Calculated properties

Crystal  Space group  Case  Theory  Surface energy [J m-2]
AlB2PAs2  Imm2  (100) surface, 5.3 Å film  r²SCAN  1.16